GLLB-SC gives Si5GeN8 (Cc) a calculated band gap of 6.6 eV.

MS2 predicts that CuGe₂Zn₃O₆ (P4mm) has a calculated band gap of 0.0 eV.

PBEsol+D3(BJ) predicts that GaIn₂As₃ (Cm) (Imm2 ordered phase) has a calculated band gap of 0.0 eV.

rev-vdW-DF2 gives CuGeSb₂Te₅ (P3m1) (-1.5% [11̄00] uniaxial strain, lateral dimensions fixed) a calculated band gap of 0.0 eV.

HSE06@PBE gives Y₃Si₆N₁₁ (P4bm) (pressure: 9 GPa) a calculated band gap of 4.4 eV.

PBE gives AlGa₂P₃ (P3m1) a calculated band gap of 1.5 eV.

PBEsol predicts that Sn₂Hf₂S₇Te (Cm) (pressure: 4 GPa) has a calculated band gap of 0.0 eV.

HSE06@PBE predicts that ZrHfSr₂O₆ (Fm3̄m) has a calculated band gap of 5.4 eV.